First-principles data

formula	symmetry	system	method	remark	result	measured
SnSi3	Cmcm	-2.25% biaxial strain in the (100) plane	DFT-PBEsol	-	lattice constant a 8.321 Å; lattice constant b 11.27 Å; lattice constant c 3.835 Å; density 3.749 g/cm³; mean distance to the nearest neighbour 2.403 Å; shortest distance from Si to its first shell of neighbours 2.345 Å	-
NbAu	Pmma	at the lattice parameters of NbPt	DFT-PBEsol	-	density of states within about 0.2 eV of the Fermi level 0.679 states/eV per atom; mean Fermi velocity 4.707 10⁵ m/s; Drude plasma energy (mean over directions) 5.424 eV; resistivity times mean free path, ρλ (mean over directions) 9.242 10⁻¹⁶ Ω m²	-
Ti2TaSn	Ama2	-	OFR2	-	density of states within about 0.2 eV of the Fermi level 1.459 states/eV per atom	-
manganese orthostannate (Mn2SnO4)	Cmmm	-	DFT-PBEsol	-	shear modulus (Hill average) 43.01 GPa; Young's modulus (Hill average) 114.2 GPa; largest spin moment on one atom 4.236 μB; Poisson's ratio (Hill average) 0.328; longitudinal speed of sound in a polycrystal 5.468 km/s	Mn2SnO4 (spinel, Fd-3m): longitudinal speed of sound = 5.99 km/s (polycrystal)
LaPt3Al2	P6/mmm	-	PET-OMat-S (machine-learned potential)	-	volume 18.5 Å³ per atom	-
ordered Mg0.75Zn0.25S0.5Te0.5	Pmm2	-	GW (G0W0 from r2SCAN)	-	calculated smallest direct gap 3.294 eV	-
InGa2AlP2As2	Cm	-	r2SCAN+SOC	-	formation energy -0.49 eV per atom	-
Ir5Ni	P4/mmm	-	DFT (r2SCAN)	-	lattice constant a 2.710 Å; lattice constant c 11.12 Å; density 20.74 g/cm³; mean distance to the nearest neighbour 2.641 Å; mean distance from Ni to its 12 nearest neighbours 2.624 Å	-
ordered Cd0.25Hg0.25Zn0.5Se	P-42m	at the lattice parameters of CdHgZn2S4	SOGGA	without LO-TO splitting	highest zone-center phonon frequency 277 cm⁻¹	-
NbTaMo4	Cmmm	-	hybrid DFT (HSE06)	-	volume 16.1 Å³ per atom	-
Hf2ZrRh	P4/mmm	-	rSCAN	doubtful	mean Fermi velocity 3.209 10⁵ m/s	-
Zr3S2Se4	P-3m1	(0001) biaxial strain, ε_∥ = +2%, ε_⊥ = 0	GFN1-xTB (tight binding)	doubtful: it relaxed to a cell whose proportions differ from the given one's by over 8%	calculated band gap 0.10 eV	-
Sr2ZnTe2F2	P-4m2	biaxially strained by +2.4% in the (100) plane	TM	doubtful: the cell may not be fully relaxed	energy relative to the unstrained cell 8.941 meV/atom	-
La2PdZnAs2O2	P-4m2	under uniaxial strain of -0.8% in the [100] direction	HSEsol+SOC	-	density of states within about 0.2 eV of the Fermi level 0.320 states/eV per atom; energy relative to the unstrained cell 0.406 meV/atom; uniaxial stress, positive in tension -0.940 GPa	-
MgSc2Ag	Fm-3m	-	hybrid DFT (HSE06)	without LO-TO splitting	highest zone-center phonon frequency 269 cm⁻¹	-
V3PtN	Pm-3m	-	SevenNet-0 (machine-learned potential)	-	longitudinal speed of sound in a polycrystal 5.869 km/s; transverse speed of sound in a polycrystal 2.665 km/s; elastic Debye temperature 385.1 K	-
Cu4ZrS4	I-42m	biaxially strained by -1.6% in the (110) plane	MACE-MPA-0 (machine-learned potential)	-	volume 18.3 Å³ per atom	-
V2Te	I4/mmm	-	DFT (LDA)	-	volume 15.4 Å³ per atom	-
Ti3In	Pmmn	-	PET-OMat-S (machine-learned potential)	-	formation energy -0.13 eV per atom	-
ordered Mg0.5Cd0.5Se	P-4m2	biaxially strained by -0.75% in the (100) plane	DFT-PBEsol	-	volume 26.9 Å³ per atom	-
yttrium oxyiodide (YOI)	Pmmn	-	SCAN+rVV10	-	calculated band gap 3.44 eV	-
patronite vanadium tetrasulfide	-	-	GW (G0W0 from HSE06)	-	calculated band gap 1.98 eV	band gap = 1.0 eV (approximate)
Cu2HgSnS4	I-42m	-2.4% uniaxial strain along [100], other dimensions held	DFT-PBEsol	-	energy relative to the unstrained cell 3.628 meV/atom; uniaxial stress, positive in tension -2.351 GPa	-
CsYHgBr6	P312	-	DFT (LDA)	doubtful: it relaxed to a cell whose proportions differ from the given one's by over 8%	calculated smallest direct gap 1.988 eV	-
KAl2F7	Cmmm	-	DFT (r2SCAN)	-	calculated smallest direct gap 7.567 eV	-
Ti5NbCN5	P3m1	-	hybrid DFT (HSE06)	-	calculated band gap 0.00 eV	-
Rh2AuZn3	Cmmm	-	optB86b-vdW	-	volume 14.1 Å³ per atom	-
Ti2TaNbC4	Pmmm	-	PET-OMAD-S (machine-learned potential)	-	lowest optical phonon at the zone centre (negative if imaginary) 134.3 cm⁻¹	-
CoNiCu10	C2/m	-	DFT (r2SCAN)	-	mean distance from Ni to its 12 nearest neighbours 2.514 Å; mean distance from Co to its 12 nearest neighbours 2.532 Å	-
Fe2Pd2Al	R-3m	-	EAM (force field)	-	lowest optical phonon at the zone centre (negative if imaginary) 133.9 cm⁻¹	-
LaCO3F	P-62m	-	DFT (r2SCAN)	-	static dielectric constant 13.0	-
ordered Cd0.2Zn0.8S0.2Se0.8	I-4m2	-	DFT-PBEsol	-	mean electron effective mass 0.10 electron masses	-